DFT results

- Al7P4As3 in Cm, neutral Al vacancy (site 1 of 7), 42-atom cell: HSE06 average outward relaxation of the first-neighbor shell around the defect -0.020 Å, maximum displacement of a host atom from its unrelaxed position 0.126 Å
- Cu3Si in C2/m, neutral Cu vacancy (site 2 of 3), 32-atom cell: r2SCAN average outward relaxation of the first-neighbor shell around the defect -0.031 Å, maximum displacement of a host atom from its unrelaxed position 0.047 Å